r2SCAN+rVV10 run on Mg(NO3)2·2H2O (P21/c) finished: H–O nearest-neighbor distance = 0.97 angstrom, N–O nearest-neighbor distance = 1.24 angstrom, Mg–O nearest-neighbor distance = 2.04 angstrom
r²SCAN run on I1 O6 Rb1 Sn1 (P6322) finished: I–O nearest-neighbor distance = 1.90 angstrom, Sn–O nearest-neighbor distance = 2.08 angstrom, Rb–O nearest-neighbor distance = 2.90 angstrom
r²SCAN run on Cu2CdSiSe4 (I-42m) finished: Si–Se nearest-neighbor distance = 2.30 angstrom, Cu–Se nearest-neighbor distance = 2.41 angstrom, Cd–Se nearest-neighbor distance = 2.66 angstrom
r2SCAN+rVV10 run on ordered Cd0.5Zn0.5Se (R3m) finished: Zn–Se nearest-neighbor distance = 2.43 angstrom, Cd–Se nearest-neighbor distance = 2.60 angstrom
r²SCAN run on CuGa5O8 (F-43m) finished: Ga–O nearest-neighbor distance = 1.92 angstrom, Cu–O nearest-neighbor distance = 1.99 angstrom
r²SCAN run on Ge2 O6 Ti1 (C2/c) finished: Ge–O nearest-neighbor distance = 1.73 angstrom, Ti–O nearest-neighbor distance = 1.82 angstrom
r²SCAN run on Ruddlesden–Popper NaSmTiO4 (P4/nmm) finished: Ti–O nearest-neighbor distance = 1.75 angstrom, Sm–O nearest-neighbor distance = 2.27 angstrom, Na–O nearest-neighbor distance = 2.29 angstrom
r²SCAN run on ordered Sn0.5Ge0.5F3 (Fm-3m) finished: Ge–F nearest-neighbor distance = 1.81 angstrom, Sn–F nearest-neighbor distance = 2.38 angstrom
r2SCAN+U run on ilmenite-type sodium manganese trichloride finished: Mn–Cl nearest-neighbor distance = 2.53 angstrom, Na–Cl nearest-neighbor distance = 2.73 angstrom
r2SCAN+rVV10 run on K2CuTaSe4 (Fddd) finished: Ta–Se nearest-neighbor distance = 2.40 angstrom, Cu–Se nearest-neighbor distance = 2.44 angstrom, K–Se nearest-neighbor distance = 3.44 angstrom
r2SCAN+rVV10 run on ordered In0.75Ga0.25Te (I-42m) finished: Ga–Te nearest-neighbor distance = 2.66 angstrom, In–Te nearest-neighbor distance = 2.81 angstrom, NN In–In separation = 3.48 angstrom
r2SCAN+rVV10 run on Ba2 Cl1 P7 (P21/m) finished: NN P–P separation = 2.14 angstrom, Ba–Cl nearest-neighbor distance = 3.14 angstrom
r2SCAN+U run on hexavanadium tridecaoxide (V6O13) (C2/m) finished: V–O nearest-neighbor distance = 1.64 angstrom
r²SCAN run on Bi1 Na3 O4 (P2/c) finished: Bi–O nearest-neighbor distance = 2.05 angstrom, Na–O nearest-neighbor distance = 2.31 angstrom
r²SCAN run on ilmenite cadmium metatitanate (R-3) finished: Ti–O nearest-neighbor distance = 1.88 angstrom, Cd–O nearest-neighbor distance = 2.22 angstrom
r²SCAN run on La2 O4 Pt1 (Cmce) finished: Pt–O nearest-neighbor distance = 2.07 angstrom, La–O nearest-neighbor distance = 2.35 angstrom
r²SCAN run on Cs2 Ir1 Na2 O4 (C2/m) finished: Ir–O nearest-neighbor distance = 1.91 angstrom, Na–O nearest-neighbor distance = 2.34 angstrom, Cs–O nearest-neighbor distance = 2.92 angstrom
r2SCAN+U run on Cr3 O24 P6 Ti4 (P-1) finished: P–O nearest-neighbor distance = 1.50 angstrom, Ti–O nearest-neighbor distance = 1.86 angstrom, Cr–O nearest-neighbor distance = 1.97 angstrom
r2SCAN+rVV10 run on Cs1 S2 Tb1 (R-3m) finished: Tb–S nearest-neighbor distance = 2.78 angstrom, Cs–S nearest-neighbor distance = 3.46 angstrom
r²SCAN run on Cu1 O10 U3 (P-1) finished: U–O nearest-neighbor distance = 1.80 angstrom, Cu–O nearest-neighbor distance = 1.94 angstrom
r²SCAN run on La3 Mo1 N5 (I4/mcm) finished: Mo–N nearest-neighbor distance = 1.85 angstrom, La–N nearest-neighbor distance = 2.48 angstrom
r²SCAN run on calcium tantalum aluminum silicate (Ca3Al3TaSi2O14) (P321) finished: Si–O nearest-neighbor distance = 1.60 angstrom, Al–O nearest-neighbor distance = 1.76 angstrom, Ta–O nearest-neighbor distance = 1.98 angstrom, Ca–O nearest-neighbor distance = 2.36 angstrom
r2SCAN+rVV10 run on calcium diiodide (CaI2) (P-3m1) finished: Ca–I nearest-neighbor distance = 3.13 angstrom
r²SCAN run on trisodium niobate (Na3NbO4) (C2/m) finished: Nb–O nearest-neighbor distance = 1.88 angstrom, Na–O nearest-neighbor distance = 2.27 angstrom
r²SCAN run on B1 Ba2 N3 Sr1 (P4/mmm) finished: B–N nearest-neighbor distance = 1.35 angstrom, Ba–N nearest-neighbor distance = 2.49 angstrom, Sr–N nearest-neighbor distance = 2.85 angstrom
r²SCAN run on Bi2 Cu4 S5 (R-3m) finished: Cu–S nearest-neighbor distance = 2.22 angstrom, Bi–S nearest-neighbor distance = 2.95 angstrom
r²SCAN run on Cu1 Nd1 O8 W2 (P-1) finished: W–O nearest-neighbor distance = 1.77 angstrom, Cu–O nearest-neighbor distance = 1.83 angstrom, Nd–O nearest-neighbor distance = 2.38 angstrom
r²SCAN run on C2 Cu1 K2 O6 (Fdd2) finished: C–O nearest-neighbor distance = 1.26 angstrom, Cu–O nearest-neighbor distance = 1.93 angstrom, K–O nearest-neighbor distance = 2.68 angstrom
r²SCAN run on pyrochlore scandium digermanate finished: Ge–O nearest-neighbor distance = 1.87 angstrom, Sc–O nearest-neighbor distance = 2.08 angstrom
r²SCAN run on Ge2 Mg1 O5 (C2/c) finished: Ge–O nearest-neighbor distance = 1.74 angstrom, Mg–O nearest-neighbor distance = 2.03 angstrom
r2SCAN+U run on rubidium iron tetrafluoride (RbFeF4) (P4/mbm) finished: Fe–F nearest-neighbor distance = 1.89 angstrom, Rb–F nearest-neighbor distance = 2.99 angstrom
r²SCAN run on Bi2 Cl1 O4 Pr1 (P4/mmm) finished: Bi–O nearest-neighbor distance = 2.24 angstrom, Pr–O nearest-neighbor distance = 2.47 angstrom, Bi–Cl nearest-neighbor distance = 3.42 angstrom